Simulation summary

* SrNi2As2 in I4/mmm, +2% biaxial strain in the (001) plane: GGA-PBE strain normal to the (001) plane -3.679 %
* tetragonal calcium zirconium oxide in P4mm, No. 99: r²SCAN (remark: doubtful) hole mass (harmonic mean over directions) 1.618 m_e